DFT results

formula	symmetry	theory	remark	magnetic moment [μ_B/atom]
M-type LuTaO4	C2/c	HSE06	-	0.00
VBa₂Cl₆	P2₁/c	r2SCAN	the magnetic order is undecided	0.00